DFT results

We ran DFT-r2SCAN on the (11-20) Sr₂P surface (space group R-3m) (d_slab = 11.1 Å) and found that its electron work function is 2.51 eV.
When the (1 0 0) ZnPd₆Si surface (space group I4/mmm) (d_slab = 6.1 Å) is calculated with DFT-r2SCAN, the surface formation energy is 1.45 J/m².
When AlCoHf (space group P31m) is calculated with DFT-PBEsol, the density of electronic states g(E) within roughly 0.4 eV on either side of the Fermi level is 0.701 states/eV per atom.
We ran TPSS on the (100) surface of CrAsTe (space group Pca21) (12.6 Å film) and found that its total magnetic moment per atom is 1.00 μ_B/atom.
When a Na(Li) center in IrScLiSb (space group F-43m) (6.25% Na doping) is calculated with DFT-HSE06, the theoretical maximum gap around the Fermi energy is 1.434 eV and the theoretical electronic gap between occupied and empty levels is 1.434 eV.
We ran DFT-r2SCAN on a neutral Hᵢ center in NiFr₂F₆ (space group Fm-3m) (relative to the pure elements, supercell of 36 atoms) (remark: doubtful: the cell's symmetry or starting geometry may have kept it from a lower structure) and found that its formation energy E_f is 2.19 eV.
When a (10-10) film of Al₆Cu₃Sr₂ (thickness t ≈ 13 Å (ordered-cell indices), Ni substitution at the outermost Cu sites) is calculated with DFT-PBEsol, the mean nearest-neighbor separation is 2.554 Å, the vertical height h between the lowest and highest atoms is 11.21 Å and the nearest-neighbor distance between a substituted site and the rest of the film is 2.292 Å.
When Rh₃Ge₂ (space group P-3m1) is calculated with optB86b-vdW (remark: doubtful), the density of electronic states g(E) within roughly 0.4 eV on either side of the Fermi level is 0.319 states/eV per atom.
When a neutral v(Lu) center in WLuO₄Cl (space group P-1) (42-atom supercell) is calculated with DD-r²SCANH (remark: doubtful), the theoretical maximum gap around the Fermi energy is 3.072 eV.
When Mn substituting for Cu in RhPtCuAl (space group F-43m) (1 in 8) is calculated with DFT-r2SCAN, the a is 5.983 Å, the mean distance between the dopant and its 8 nearest neighbours is 2.600 Å and the relative change in volume per atom is 0.678 %.
When the (1 0 1) AlGaSrSe₄ surface (space group P4/nbm) (d_slab = 7.2 Å) is calculated with HSE12, the theoretical energy gap is 3.22 eV.
We ran DFT-r2SCAN on a N(C) center in AuNb₂C (space group P6₃/mmc) (substitution level 1/8) and found that its density of electronic states g(E) within roughly 0.4 eV on either side of the Fermi level is 0.503 states/eV per atom.
When CuAu₅Mg₄ (space group P4/mmm) is calculated with DFT-HSE06, the bulk modulus B is 93 GPa.
When CuRh₄Zr₅ (space group P4/mmm) is calculated with PET-OMAD-S (machine-learned potential), the second-order elastic constant C44 is 38.71 GPa and the Poisson's ratio ν_H in the Hill approximation is 0.414.
We ran DFT-r2SCAN on a neutral Tl interstitial in LiScTl2F6 (space group Fm-3m) (40-atom cell) and found that its displacement d_max of the most displaced host atom is 2.284 Å.
When a neutral In(Cr) center in In₂CrSe₄ (space group Imma) (28-atom supercell) is calculated with DFT-PBEsol, the density of electronic states g(E) within roughly 0.4 eV on either side of the Fermi level is 0.329 states/eV per atom, the DOS spin polarization near E_F is -13.90 %, the total spin magnetic moment of the cell is 9.441 Bohr magnetons and the maximum local spin moment is 3.064 Bohr magnetons.
When the (1 0 0) CuBaSi surface (space group P4/nmm) (d_slab = 6.2 Å) is calculated with HSE12+SOC (remark: doubtful: it includes the strain energy of another functional's geometry), the surface formation energy is 0.59 J/m².
We ran DFT-HSE06 on La4AsPTe2 (space group Pmm2) and found that its E_form is -1.87 eV atom⁻¹.
When the (10-10) surface of Sc2CoAl3 (space group P63/mmc) (13.6 Å film) is calculated with DFT-HSE06, the theoretical energy gap is 0.00 eV.
When monoclinic WMgO₄ is calculated with vdW-DF-cx, the theoretical maximum gap around the Fermi energy is 3.294 eV and the theoretical electronic gap between occupied and empty levels is 3.294 eV. When it is measured, the band gap is 4.06 eV (wolframite, direct, optical absorption).
When GaIn₃Pb₂O₈ (space group R-3m) is calculated with DFT-PBEsol, the electron effective mass m* is 0.75 m_e.
We ran SCAN+rVV10 on a sheet of Sb₂AsS₂ (space group C2/m) (thickness of 3 layers) and found that its ionization potential is 4.54 eV.
We ran N12 on CdKSbCl₆ (space group P312) and found that its mean electronic dielectric constant ε_∞ is 3.101, its long-wavelength refractive index n_∞ averaged over polarisation directions is 1.761 and its birefringence Δn (n_e − n_o) is -0.175.
When Ti₇HfC₄N₄ (space group R3m) is calculated with DFT-r2SCAN, the E_form is -1.51 eV atom⁻¹.